Computed values

At the r2SCAN+rVV10 level, CsCuHfTe3 (P21/m) shows a density of 6.40 g cm⁻³, an energy above the lowest-energy combination of other phases of -20 meV per atom and a cohesive energy (E_coh) of 4.11 eV/atom.